{"formula": "4H-SiC", "sg": "P63mc", "case": "Ta on Si's site, on the quasi-cubic site of Si, net spin 0 μB at charge +1 and 1 μB at charge 0", "xc": "HISS", "remark": "such barriers missed their lab check, and real ones can be far lower", "Marcus barrier for electron capture in charge state +1 [eV]": 0.16}
{"formula": "zinc-blende SiGe", "case": "B_{Si}-V_{Ge} complex, an ordered alloy, net spin 1 μB at charge 0 and 0 μB at charge -1", "xc": "HISS", "remark": "the same atoms are lower as another defect; the spin is unsure; other motions may carry the capture; the carrier moves to other atoms on the way, and a lower barrier may exist; such barriers missed their lab check, and real ones can be far lower", "hole capture barrier from Marcus theory (initial charge state -1) [eV]": 0.13}
{"formula": "Si-I", "case": "S_{Si}-Sn_{Si} complex, net spin 0 μB at charge +2 and 1 μB at charge +1", "xc": "DFT-HSE06", "remark": "other motions may carry the capture; such barriers missed their lab check, and real ones can be far lower", "Marcus barrier for electron capture in charge state +2 [eV]": 1.91}
{"formula": "alpha-quartz SiO2", "sg": "P3_221", "case": "Pd_{Si}, net spin 1 μB at charge +1 and 2 μB at charge 0", "xc": "DD-r²SCAN", "remark": "the spin is unsure; a lower state was found; such barriers missed their lab check, and real ones can be far lower", "hole capture barrier from Marcus theory (initial charge state 0) [eV]": 0.37}
{"formula": "cubic diamond (C)", "case": "Mo_{C}, net spin 1 μB at charge +1 and 2 μB at charge 0", "xc": "DFT-r2SCAN", "remark": "other motions may carry the capture; such barriers missed their lab check, and real ones can be far lower", "hole capture barrier from Marcus theory (initial charge state 0) [eV]": 0.09}
{"formula": "orthorhombic HfO2", "sg": "Pca2_1", "case": "Ti_{Hf}, net spin 2 μB at charge +2 and 1 μB at charge +1", "xc": "DFT-HSE06", "remark": "the same atoms are lower as another defect; from an extrapolated curve; such barriers missed their lab check, and real ones can be far lower", "hole capture barrier from Marcus theory (initial charge state +1) [eV]": 0.13}
{"formula": "diamond-cubic Ge", "sg": "Fd-3m", "case": "interstitial Zn, net spin 1 μB at charge +1 and 0 μB at charge 0", "xc": "DD-r²SCAN", "remark": "such barriers missed their lab check, and real ones can be far lower", "Marcus barrier for electron capture in charge state +1 [eV]": 2.48, "ΔEb for hole capture, q = 0 (classical, from potential energy curves along the configuration coordinate) [eV]": 2.13}
{"formula": "wurtzite GaN", "case": "Ge_{N}, net spin 3 μB at charge +2 and 2 μB at charge +1, in a metastable form at charge +1", "xc": "DD-r²SCAN", "remark": "the carrier changes its orbital on the way; such barriers missed their lab check, and real ones can be far lower", "Marcus barrier for electron capture in charge state +2 [eV]": 1.97, "ΔEb for hole capture, q = +1 (classical, from potential energy curves along the configuration coordinate) [eV]": 0.15, "hole capture barrier from Marcus theory (initial charge state +1) [eV]": 0.11}
{"formula": "rutile (TiO2)", "case": "Ag_{Ti}, net spin 0 μB at charge +1 and 1 μB at charge 0", "xc": "DFT-r2SCAN", "remark": "the same atoms are lower as another defect; depends on the cell's size; such barriers missed their lab check, and real ones can be far lower", "Marcus barrier for electron capture in charge state +1 [eV]": 0.65}
{"formula": "sapphire (Al2O3)", "case": "Ir_{i}, net spin 0 μB at charge -1 and 1 μB at charge -2", "xc": "DD-r²SCAN", "remark": "the same atoms are lower as another defect; one vibration describes it poorly; from an extrapolated curve; such barriers missed their lab check, and real ones can be far lower", "Marcus barrier for electron capture in charge state -1 [eV]": 0.05}
{"formula": "β-Ga2O3", "sg": "C2/m", "case": "V_{O}, on the O site with 4 Ga neighbours at a mean 2.01 Å, net spin 0 μB at charge +2 and 1 μB at charge +1, in a metastable form at charge +1", "xc": "DFT-r2SCAN", "remark": "one charge is never the lowest (negative U); the host also self-traps holes; from an extrapolated curve; such barriers missed their lab check, and real ones can be far lower", "hole capture barrier from Marcus theory (initial charge state +1) [eV]": 1.48}
{"formula": "β-Si3N4", "case": "Zn_{Si}, net spin 1 μB at charge -1 and 0 μB at charge -2", "xc": "DFT-HSE06", "remark": "such barriers missed their lab check, and real ones can be far lower", "hole capture barrier from Marcus theory (initial charge state -2) [eV]": 0.14}
{"formula": "bixbyite In2O3", "sg": "Ia-3", "case": "Ni on In's site, on the In site with 6 O neighbours at a mean 2.18 Å, net spin 0 μB at charge +1 and 1 μB at charge 0", "xc": "DFT-HSE06", "remark": "a lower electronic state was found; such barriers missed their lab check, and real ones can be far lower", "Marcus barrier for electron capture in charge state +1 [eV]": 0.06}
{"formula": "wurtzite ZnO", "sg": "P6_3mc", "case": "V_{Zn}, net spin 3 μB at charge +1 and 2 μB at charge 0", "xc": "HISS", "remark": "such barriers missed their lab check, and real ones can be far lower", "Marcus barrier for electron capture in charge state +1 [eV]": 0.62, "ΔEb for hole capture, q = 0 (classical, from potential energy curves along the configuration coordinate) [eV]": 0.00, "hole capture barrier from Marcus theory (initial charge state 0) [eV]": 0.00}
{"formula": "InGaZnO4", "sg": "P2/m", "case": "W on In's site, with its cations ordered, on the In site with 6 O neighbours at a mean 2.19 Å, net spin 0 μB at charge +3 and 1 μB at charge +2", "xc": "DD-r²SCAN", "remark": "such barriers missed their lab check, and real ones can be far lower", "Marcus barrier for electron capture in charge state +3 [eV]": 0.03, "ΔEb for hole capture, q = +2 (classical, from potential energy curves along the configuration coordinate) [eV]": 0.87, "hole capture barrier from Marcus theory (initial charge state +2) [eV]": 0.33}